First-principles data

| compound | space group | method | result |
|---|---|---|---|
| MoHfNa₂O₆ | R3 | PET-MAD-S 1.6+D3(BJ) (machine-learned potential) | volume 12 Å³/atom |
| TaSTe | R3m | r2SCAN+rVV10 | density of states within about 0.2 eV of the Fermi level 0.924 states/eV per atom; mean Fermi velocity 2.186 10⁵ m/s |